DFT results

We ran r2SCAN shifted to the HSE06 gap on AgZrSi2O7 (C2) and found that its refractive index at 589 nm (at 37° from c) is 2.10, its refractive index at 589 nm (along b) is 2.86 and its refractive index at 589 nm (at 51° from a) is 2.91.

When Rb2S3 (Cmc21) is calculated with r2SCAN+rVV10 shifted to the HSE06 gap, the refractive index at 589 nm (along a) is 2.27, the refractive index at 589 nm (along b) is 1.87 and the refractive index at 589 nm (along c) is 2.02.

We ran r2SCAN+U shifted to the HSE06 gap on Ba2La2CoW2O12 (R-3m) and found that its refractive index at 589 nm (across c) is 2.30 and its refractive index at 589 nm (along c) is 2.21.

When Cs2CuBr2Cl2 (Cmce) is calculated with r2SCAN+rVV10 shifted to the HSE06 gap, the refractive index at 589 nm (along a) is 1.99, the refractive index at 589 nm (along b) is 1.93 and the refractive index at 589 nm (along c) is 1.93.